Computed values

Compound & System & Theory & Shortest center-to-ligand Ni-C distance [Å] & Center-to-ligand d$_{max}$(Ni–C) [Å] & Minimum bond angle θ(C–Ni–C) [degrees] & max. bond angle C-Ni-C [degrees] & Smallest C-Ni-vtms angle [degrees] & Largest C-Ni-vtms angle [degrees] \\
\hline
gaseous Ni(vtms)(CO)3 & name: tricarbonyl(vinyltrimethylsilane)nickel & ωB97X-D3(BJ) & 1.814 & 2.150 & 109 & 110 & 109 & 111 \\